crystal	space group	functional	energy of formation [eV per atom]
SrLaInO4	I4mm, tetragonal	DFT (PBE)	-2.52
Sr2Y2Fe4O11	Cmmm	PBE+U	-2.58